First-principles data

- NaZnHCl2 (Pmmm), external pressure of 20 GPa: LDA calculated minimum direct energy gap 3.379 eV